{"formula": "α-quartz SiO2", "case": "N-on-O substitution complexed with a S-on-O substitution, charge 0, spin 1/2, about C1 symmetry, nucleus: Si with 3 O at 1.60 to 1.61 Å and 1 S at 2.09 Å, 4.33 Å from the atom with the most spin", "xc": "HSE06 hybrid DFT", "net spin on the atom (in its Voronoi cell) [electrons]": 0.012, "net s spin on the atom (in its PAW sphere) [electrons]": 0.001, "net p spin on the atom (in its PAW sphere) [electrons]": 0.002, "net d spin on the atom (in its PAW sphere) [electrons]": 0.002}
{"formula": "ordered Hf0.5Zr0.5O2", "sg": "Pc, no. 7", "case": "N-on-O substitution, polar orthorhombic phase, alternating Hf and Zr (001) planes, +2 charge state, 3-fold coordinated O site, C1 symmetry", "xc": "RPBE at r2SCAN's lattice", "bond length N-O (at the defect) [Å]": 1.407}